## MgCu4P2 (P42/mnm)
DFT (r2SCAN) results
remark: metallic, and in good metals electrons carry most of the heat
K/μ: 2.50
longitudinal sound velocity: 5.48 km s⁻¹
transverse sound velocity: 2.80 km s⁻¹
Debye velocity: 3.13 km s⁻¹
T_Debye: 391 K
κ_L,min: 1.1 W m-1 K-1

## LaMnNiGe2 (I-4m2)
DFT (r2SCAN) results
n(La 5d) per atom summed over filled states: 2.3
barycentre of the filled part of the La 5d band referenced to the Fermi energy: -2.63 eV
n(La 4f) per atom summed over filled states: 0.2
barycentre of the filled part of the La 4f band referenced to the Fermi energy: -1.89 eV
n(Mn 3d) per atom summed over filled states: 5.6
barycentre of the filled part of the Mn 3d band referenced to the Fermi energy: -3.13 eV

## Ba8Ag2Sn (P1)
DFT (r2SCAN) results
volume: 47 Å³ per atom

## CaRhIrO6 (P-31c)
DFT (r2SCAN) results
net spin moment: 0.0 μ_B/atom